Q: What does r²SCAN give for C_i at the (111) twin boundary in NiSi (MnP structure) (0.88 solute atoms per nm²)?
A: The shortest C-Si distance is 1.90 Å, the shortest C-Ni distance is 1.98 Å and the expansion normal to the boundary, relative to the clean one is 0.03 Å.